Computed values

| formula | space group | case | theory | remark | result |
|---|---|---|---|---|---|
| R8 germanium | - | - | r²SCAN | - | electronic density of states near the Fermi level (within about 0.4 eV) 0.101 states/eV per atom |
| hexagonal WMo$_{2}$C$_{3}$ | P-6m2 | neutral $\mathrm{H_{i}}$ defect, 24-atom supercell | r²SCAN | - | electronic density of states near the Fermi level (within about 0.4 eV) 0.152 states/eV per atom |
| TaNbN | P31m | - | GGA-PBE | - | electronic density of states near the Fermi level (within about 0.4 eV) 0.401 states/eV per atom |
| tetragonal ETO | - | $\mathrm{N_{O}}$ defect (6-fold site), N doping level: 16.7% | r²SCAN | - | electronic density of states near the Fermi level (within about 0.4 eV) 0.506 states/eV per atom; spin polarization P close to the Fermi level 99.54 %; total spin moment m$_{s}$ of the cell 13 Bohr magnetons; maximum local spin moment 6.227 Bohr magnetons |
| cubic LiAlGe | F-43m | - | PBEsol+D3(BJ) | - | electronic density of states near the Fermi level (within about 0.4 eV) 0.040 states/eV per atom |
| trigonal HfTaAlC | P-3m1 | $\mathrm{O_{C}}$ defect (next to 6 Ta), 1 in every 8 substituted | LAK | - | electronic density of states near the Fermi level (within about 0.4 eV) 0.324 states/eV per atom |
| rhombohedral MoW$_{2}$N$_{3}$ | R32 | $\mathrm{Cl_{N}}$ defect, 1 in every 12 substituted | GGA-PBEsol | - | electronic density of states near the Fermi level (within about 0.4 eV) 0.474 states/eV per atom |
| InAl4 | I4/mmm | neutral B interstitial, 25-atom cell | DFT-LDA | doubtful: the k-mesh, or the interpolation on it, may be too coarse | electronic density of states near the Fermi level (within about 0.4 eV) 0.422 states/eV per atom |
| alpha-MgPd3 | I4/mmm | - | LAK | doubtful | electronic density of states near the Fermi level (within about 0.4 eV) 0.640 states/eV per atom |
| cubic Li$_{8}$Cd$_{4}$Sn$_{3}$Pd | Pm-3m | - | GGA-PBEsol | - | electronic density of states near the Fermi level (within about 0.4 eV) 0.300 states/eV per atom; ΔH$_{mix}$ relative to Li$_{2}$CdPd (Fm-3m) and Li$_{2}$CdSn (Fm-3m) 13.93 meV per atom |
| D023 zirconium trialuminide | I4/mmm | $\mathrm{Ga_{Al}}$ defect (site 2 of 3), Ga doping level: 16.7% | SCAN | - | electronic density of states near the Fermi level (within about 0.4 eV) 0.256 states/eV per atom |
| rhombohedral Hf$_{2}$Ti$_{3}$CN$_{4}$ | R3m | neutral $\mathrm{N_{C}}$ defect, 40-atom supercell | TPSS | - | electronic density of states near the Fermi level (within about 0.4 eV) 0.336 states/eV per atom |